r2SCAN+rVV10 gives an unsupported w-ZnO(0001) film (P6_3mc, 3 cation layers) (2 H⁺ on the negative surface balanced by as many OH⁻ on the positive surface, adsorbed in a 36 Å² (2×2) cell) (remark: not checked against measurements) a surface formation energy (mean of both faces, relative to the crystal and free H2O at 0 K) of 0.61 J/m2 and a total energy minus the energies of bulk wurtzite (B4, P63mc) and isolated H2O at 0 K of 228.5 meV per cation.
HSE06 on r2SCAN+rVV10 geometries gives an unsupported 6-cation-layer (001) slab cleaved from ferroelectric o-Hf0.5Zr0.5O2 (Pca21) (polarization along the c axis, alternating Hf/Zr layers, per 26 Å² surface cell: 4 adsorbed H2O per side, 1 H⁺ moved from the positive to the negative side) (remark: not checked against measurements) a surface formation energy (mean of both faces, relative to the crystal and free H2O at 0 K) of -0.73 J/m2, an energy with respect to the bulk monoclinic (P21/c) phase and isolated H2O at 0 K of -133.9 meV per cation and a ΔE_bulk of the parent phase relative to the m-phase (P21/c) of 67.1 meV per cation.
one-shot HSE06 on r2SCAN+rVV10 orbitals and geometries predicts that a free-standing ZrO2 slab (parent phase: monoclinic P21/c, orientation: (-101), cation layers: 8) (O adatoms bound as peroxide, 1 per 35 Å² on each surface) (remark: not checked against measurements) has a surface formation energy (mean of both faces, relative to the crystal and free O2 at 0 K) of 1.47 J/m2, an energy with respect to the bulk monoclinic (P21/c) phase and isolated O2 at 0 K of 404.3 meV per cation, an E_ads per O bound as peroxide (vs. bare film + O2, negative if favorable) of 0.215 eV and an ionisation energy change ΔIE from the bare film (bulk band-edge reference, two-face average) of 0.95 eV.
one-shot HSE06 on r2SCAN+rVV10 orbitals and geometries predicts that a free-standing (100) film of 6 cation layers cut from cubic (fluorite, Fm-3m) CeO2 (with 3 H2O taken up on each face per 29 Å² cell) (remark: the same calculation in r2SCAN+rVV10 missed its lab check) has a surface formation energy (mean of both faces, relative to the crystal and free H2O at 0 K) of -0.17 J/m2 and a total-energy change on adsorption per H2O added to the pristine slab (negative if stabilizing) of -1.030 eV.
r2SCAN+rVV10 on rescaled PBEsol geometries gives the (113) surface plane of cobalt disilicide (fluorite-type, no reconstruction, stepped surface with (111) terraces ending in a full Si-Co-Si layer, edge termination ranked most stable by PBEsol at the midpoint of the chemical potential range, minimum coordination number 5 (on Si), 1 extra Si atom per period with respect to the crystal and its terraces) (remark: not checked against measurements) a surface formation energy (chemical potentials midway between the pure elements' limits) of 2.33 J/m2.
one-shot HSE06 on r2SCAN+rVV10 orbitals and geometries predicts that a free-standing HfO2 slab (parent phase: monoclinic P21/c, orientation: (-111), cation layers: 5) (O adatoms bound as peroxide, 4 per 44 Å² on each surface) (remark: not checked against measurements) has a surface formation energy (mean of both faces, relative to the crystal and free O2 at 0 K) of 2.40 J/m2, an energy with respect to the bulk monoclinic (P21/c) phase and isolated O2 at 0 K of 652.2 meV per cation, an E_ads per O bound as peroxide (vs. bare film + O2, negative if favorable) of 0.862 eV and an ionisation energy change ΔIE from the bare film (bulk band-edge reference, two-face average) of 1.67 eV.
LDA on rescaled PBEsol geometries gives the (110) surface plane of nickel disilicide (structure: fluorite (C1), reconstruction: none, vicinal to: (111), terrace termination: full Si-Ni-Si layer, edge termination: lowest in PBEsol energy at mid-range μ, least coordinated atom: Ni (CN 6), composition: stoichiometric) (remark: not checked against measurements) a surface formation energy of 1.40 J/m2.
r2SCAN+rVV10 predicts that a free-standing (001) film of 6 cation layers cut from brookite (Pbca) TiO2 (indexed on a 9.2 × 5.4 × 5.1 Å cell, in-plane lattice relaxed, with areas as cut, bare) (remark: not checked against measurements) has a surface formation energy (mean of both faces) of 1.40 J/m2 and a vacuum-level difference ΔE_vac between the two sides (absolute value) of 0.00 eV.